compound & space group & case & theory & remark & result \\
\hline
Ge & - & Mn$_\text{i}$, at the measured lattice, charge +1, spin 2, about C3v symmetry, nucleus: Ge with 4 Ge at 2.43 to 2.51 Å and 1 Mn at 2.59 Å, 2.59 Å from the atom with the most spin, mean of 3 alike & r²SCAN on HSE06 geometries & the isotropic part lacks core polarization & isotropic component of the germanium-73 hyperfine tensor 0.80 MHz; b(⁷³Ge) (hyperfine tensor with A∥ = a + 2b) 0.61 MHz \\
Ge3N4 & P63/m & β-Si3N4-type structure, in shear on (0001) along [-12-10], other stresses relaxed & PBEsol & - & true shear stress at a shear strain of 1.4% 0.93 GPa; true shear stress at a shear strain of 3.5% 2.29 GPa; true shear stress at a shear strain of 7% 4.51 GPa; true shear stress at a shear strain of 10.5% 6.62 GPa; true shear stress at a shear strain of 14% 8.62 GPa; true shear stress at a shear strain of 17.5% 10.5 GPa \\
gas-phase protolysis Ir(acac)(cod) + HN(CH3)2 → Ir(N(CH3)2)(cod) + Hacac & - & Hacac: acetylacetone (enol), acac: acetylacetonate, cod: 1,5-cyclooctadiene & ωB97M-V//ωB97X-D3(BJ) & this method missed its lab check on transition metals' reaction enthalpies & heat of reaction ΔH at 298 K 167.1 kJ/mol; Gibbs free energy of reaction at 100 °C and 1 bar 157.0 kJ/mol; Gibbs free energy of reaction at 200 °C and 1 bar 154.2 kJ/mol; Gibbs free energy of reaction at 300 °C and 1 bar 151.5 kJ/mol; Gibbs free energy of reaction at 400 °C and 1 bar 148.7 kJ/mol \\
zincblende Si$_{0.5}$Ge$_{0.5}$ & - & Se$_\text{Si}$, an ordered alloy, charge +1, spin 1/2, about Td symmetry, nucleus: Si with 4 Ge at 2.40 Å, 5.92 Å from the atom with the most spin, mean of 12 alike & r²SCAN on HSE06 geometries & - & site spin magnetisation (Voronoi-cell integration) 0.009 electrons \\
Hf$_{0.5}$Zr$_{0.5}$O$_2$:C in the monoclinic P21/c phase, C on 3.12% of the anion sublattice, compensating V_O on 3.12% of sites & - & 0 GPa, Hf$_{16}$Zr$_{16}$C$_2$O$_{60}$ quasirandom supercell, single configuration & HSE06 on r²SCAN+rVV10 geometries & not checked against measurements & ΔE$_{HOMO}$ relative to the polar Pca2_1 phase, aligned at the anions -0.36 eV; CBO with respect to the polar Pca21 phase, aligned at the anions -0.03 eV \\
In-Zn-O in the amorphous phase (In:Zn at. ratio 1:5) & - & Zn atom (bonded to 4 O; 3.73 Å from the defect) at an O vacancy holding one H (charge +1; as H on metal; the missing O was bonded to 1 In and 3 Zn; nearest metals In at 2.0 Å, Zn at 2.1 Å, Zn at 2.3 Å, Zn at 3.1 Å and Zn at 3.2 Å) & r2SCAN & such values missed their lab check; a learned potential made the glass & ⁶⁷Zn quadrupole coupling constant (C_Q) 18.4 MHz; EFG asymmetry parameter η 0.75 \\
C-type Y$_2$O$_3$ & - & Sc$_\text{Y}$, Y sublattice position coordinated by 6 O atoms, mean separation 2.28 Å, total spin magnetization 0 μB (charge state 0), 1 μB (charge state -1) & DD-r²SCAN & such values missed their lab check & Franck-Condon photoionization energy for electron release from charge -1 2.07 eV \\
diffusion of Li along the fcc Rh Σ5 (210)[001] symmetric tilt GB & - & - & PBEsol & the same calculation in r2SCAN missed its lab check & segregation energy referenced to the solute's lowest-energy site in bulk Rh (negative values favor segregation) -0.34 eV \\
amorphous HfO$_2$ with 6.7 F/nm² & - & ligand transfer F* + SiCl3(CH3) → Cl* + SiFCl2(CH3), which hands Cl to a top Hf atom (originally bonded to 5 F and 1 O), lateral cell area of 1.19 nm² & r²SCAN+rVV10 & one patch of a glass that a learned potential made; the surface is metastable, as it has a lower form & Bader charge of the reacting Hf atom at the transition state 2.79 e; Bader charge of the reacting F atom at the transition state -0.84 e; Bader charge of the reacting Si atom at the transition state 2.99 e; Bader charge of the reacting Cl atom at the transition state -0.70 e \\
two GaSe-type Ga$_2$SeTe layers, Te-Ga-Ga-Se (from the bottom) on Se-Ga-Ga-Te (from the bottom), AbbA BaaB stacked & - & sites labeled bottom to top, uppercase for anions and lowercase for cations & rev-vdW-DF2 & not checked against measurements & absolute VBM position (referenced to the vacuum above) -5.596 eV; conduction band edge E$_c$ relative to the vacuum level on the upper side -4.632 eV \\
structural model 3 of SiO$_2$ on (001)-oriented Si & - & Si atom (bonded to 1 H at 1.48 Å and 3 Si at 2.31 to 2.33 Å; bonded to the added H; 2.1 Å into the Si from the interface) at a Si vacancy with added 3 H (charge 0; spin moment 1 μB; 3.3 Å into the Si from the interface) in a stack & r²SCAN ΔSCF on HSE06 geometries & atoms' shifts narrowly missed their lab check; one small model of the interface; the mean of any spin-split line; the frozen core made Si's shifts 12% too large in test molecules & Si 2p core-level shift relative to the mean binding energy inside defect-free Si -0.16 eV \\
In-Zn-O in the amorphous phase (In:Zn at. ratio 5:1) & - & O atom (bonded to 3 In and 1 Zn at 2.14 to 2.25 Å), non-defective cell, melt-quench realization 6 & r2SCAN & such values missed their lab check; a learned potential made the glass & nuclear quadrupole coupling constant C_Q of ¹⁷O 2.24 MHz; EFG asymmetry parameter η 0.76 \\
amorphous Ta2O5 with 4.7 OH per nm² & - & O atom (in C8H20N2OTa; bonded to H and Ta) of the adsorbed product of the step O-Ta(NtBu)(NEt2)2* + H2O → O-Ta(NtBu)(NEt2)(OH)* + HNEt2 (earlier: Ta(NtBu)(NEt2)3 binds at O-H and loses NEt2 as HNEt2), coverage 0.79 per nm² & r²SCAN ΔSCF on r²SCAN+rVV10 geometries & its lab check passed, but had no case like this; one small patch, and a learned potential made the glass; the surface is metastable, as it has a lower form; the product may have lower forms & O 1s core-level binding energy (CLBE, from the surface's pre-adsorption vacuum level, aligned to one measured peak) 536.95 eV; O 1s core-level shift with respect to the substrate line 1.72 eV; initial-state O 1s chemical shift referenced to the substrate signal 0.28 eV; relaxation contribution to the O 1s chemical shift with respect to the substrate peak 1.44 eV \\
α-cristobalite SiO$_2$(101) slab bearing 4.9 single silanols (≡Si-OH) per square nanometer of surface & - & band of the C-O stretch of O bonded to C and Hf (mixed with the rock of CH3 bonded to C; the higher in wavenumber of 2 such; one mode per cell) at the reacting site after the step O-H* + Hf(OiPr)4 → O-Hf(OiPr)3* + iPrOH, lateral cell size 1.6 nm² & rev-vdW-DF2 & such values missed their lab check in r2SCAN+rVV10; the product may have lower forms & harmonic vibrational frequency 1135 1/cm \\
AlN & - & V$_\text{Al}$–V$_\text{N}$ complex, N↑ − N↓ equivalent to 1 μB at q = +1 and 0 μB at q = 0, higher-lying local minimum at q = 0 & r²SCAN + one-dimensional multiphonon theory with HSE06 coupling & from an extrapolated curve; such values missed their lab check badly, and real capture can be far faster & hole capture cross-section σ$_p$ at 300 K via direct multiphonon emission, defect charge q = 0 before capture 7.9e-18 cm² \\
monoclinic ZrO$_2$ & P2$_1$/c & N$_\text{i}$, N↑ − N↓ equivalent to 1 μB at q = +4 and 0 μB at q = +3, higher-lying local minimum at q = +4 & DD-r²SCAN & one charge is never the lowest (negative U); from an extrapolated curve; such values missed their lab check & energy released on relaxing charge state +4 from the equilibrium geometry of charge state +3 to its own 1.19 eV; Huang–Rhys S of the final charge state +4 after a vertical transition at the geometry of charge state +3 30 \\
the aqueous cleavage of the Si-N bond of Si(NHSiH3)3-NH2 (a cluster model of silicon nitride) by water (helped by H3PO4) & - & 3 further explicit waters, etchant at 1 mol/L, an alternative to the lowest path found, associative path & ωB97M-V/C-PCM//B3LYP-D4 & this method missed its lab check; ωB97M-V's Si-N barriers are far below those from measured etch rates & effective activation Gibbs energy at 25 °C (maximum rise above the lowest preceding minimum, reactants included) 51.4 kJ/mol \\
S at a subsurface interstitial site of W(100) & - & S areal density 1.2 nm⁻², energetically preferred site between 2.15 and 4.3 Å deep & rev-vdW-DF2 & a host atom moved far off its site & greatest distance moved by a host atom 1.46 Å; host strain energy E$_{strain}$ 3.78 eV \\
(001) surface of SnF$_4$ & - & reaction Sn(OCH3)3* + F* + CH3OH(g) → Sn(OCH3)4* + HF(g) at a top Sn atom (originally bonded to 6 F), lateral cell area of 1.65 nm² & ωB97M-V//r²SCAN+rVV10 & not checked against measurements; a state may be metastable & reaction energy of the ligand uptake step 0.57 eV \\
rhombohedral LaAlO$_3$ & - & Mg$_\text{Al}$–N$_\text{O}$ complex, lowest-energy structure taken separately for each charge & DD-r²SCAN & rough, as the host's stress is far from linear; not checked against measurements & lowest eigenvalue of the elastic dipole tensor in charge state +2, with the Fermi level at the VBM (positive for lattice expansion) 13.0 eV; P$_2$ (principal elastic dipole components ordered P$_1$ ≤ P$_2$ ≤ P$_3$, positive = expansive), q = +2, E$_F$ = E$_{VBM}$ 18.5 eV; largest eigenvalue of the defect force-dipole tensor at charge +2, with the Fermi level at the valence band edge (positive when the defect expands the lattice) 37.4 eV \\
the reaction Al(CH3)* + H* → Al* + CH4* on Al/Ru-terminated RuAl(110) & - & - & harmonic transition-state theory on rev-vdW-DF2 & this method missed its lab check on barriers & log10 of the site-normalized forward rate constant in s⁻¹ at unit coverages, 200 °C -5.3; log10 of the site-normalized forward rate constant in s⁻¹ at unit coverages, 300 °C -2.1; log10 of the site-normalized forward rate constant in s⁻¹ at unit coverages, 400 °C 0.1; lg(k$_{rev}$/s⁻¹) at 300 °C, site-normalised, unit coverages 2.2 \\
uncovered, distorted (100) face of TaN in its cubic phase & - & Cl atom (bonded to Si, and to Ta of the surface; one of 2 alike) of intact adsorbed SiH2Cl2, surface coverage 0.65 nm⁻² & r²SCAN ΔSCF on r²SCAN+rVV10 geometries & its lab check passed, but had no case like this; the thin slab distorts; the surface is metastable, as it has a lower form; the slab is probably too thin, so it may be 0.4 eV off; at best metastable, as a reacted form is lower & Cl 2p3/2 binding energy (referenced to the Fermi level, calibrated to one measured line) 199.86 eV \\
NbN & P-6m2 & solute Na atoms, chemical potentials bounded by the elemental phases or spontaneous vacancy formation, competing compounds not considered & optB86b-vdW on r²SCAN geometries & not checked against measurements; a structure wasn't relaxed in its final electronic state & Nb-rich equilibrium activation enthalpy of interstitial diffusion, with its most stable site as the zero of energy 8.26 eV; N-rich equilibrium activation enthalpy of interstitial diffusion, with its most stable site as the zero of energy 10.93 eV \\
model of the nitrided SiO$_2$–4H-SiC(11-20) interface & - & Si atom (bonded to 1 N at 1.75 Å and 3 C at 1.85 to 1.96 Å; 3.0 Å from the defect's centre; 2.2 Å into the 4H-SiC from the interface) at interstitial H (charge +1; 4.8 Å into the 4H-SiC from the interface) in a stack & PBEsol ΔSCF on HSE06 geometries & atoms' shifts narrowly missed their lab check; one small model of the interface; the frozen core made Si's shifts 12% too large in test molecules & Si 2p core-level shift (CLS) referenced to the average binding energy inside the 4H-SiC with the defect absent 1.38 eV; initial-state contribution to the Si 2p core-level shift relative to the mean line position inside defect-free 4H-SiC 1.23 eV; final-state term of ΔBE(Si 2p) vs. avg. BE inside defect-free 4H-SiC 0.15 eV \\